Compound; Space group; Functional; Heat of formation [eV/atom]
triclinic C8H9NOS; P-1; r2SCAN+rVV10; -0.12
monoclinic In8Sn3; C2/m; DFT (r2SCAN); 0.06
MnPd3Sb; P4/mmm; DFT (r2SCAN); -0.40
monoclinic K2LiPuCl6; P21/c; r2SCAN+U; -2.30